Calculations on S4 Si1 Sr1 Zn1 in #144 with r2SCAN+rVV10 yield a lowest optical phonon frequency at Γ of 53 cm-1, a maximum phonon frequency ω_max at Γ (with NAC) of 559 cm-1 and an average polar-mode frequency ⟨ω⟩ of 164 cm-1.
Calculations on the zirconium molybdenum oxide ZrMo2O8 in #12 with r2SCAN+rVV10 (remark: relaxed again to a c axis 8% shorter than its try's) yield a lowest optical phonon frequency at Γ of 81 cm-1.